According to optB88-vdW//r²SCAN+rVV10, the reaction C8H18O3P* + H2O → OctPO3H2 + OH* at a full inhibitor layer of octylphosphonic acid (bound by OctPO3H2 → PC8H18O3* + ½ H2; 5.4 per nm²) on bare W(110) slab (supercell area of 1.48 nm²) (remark: r2SCAN+rVV10 missed its lab check on layers' densities and losses) has a reaction barrier from the adsorbed state of 0.50 eV, an ETS relative to the separated reactants of 0.06 eV, an energy of the adsorbed products relative to the separated reactants of -0.05 eV, a reaction energy from the separated reactants to the separated products of 2.57 eV and a by-product desorption energy of 2.62 eV.